Calculated properties

Crystal & Space group & Case & Functional & Result \\
\hline
ordered Ag2Se0.5S0.5 & No. 166 & - & DFT-PBEsol & enthalpy of formation 0.0 eV per atom \\
Nb8Re & I4/mmm & at 8 GPa & GAM & density of states within about 0.2 eV of the Fermi energy 1.117 states/eV per atom \\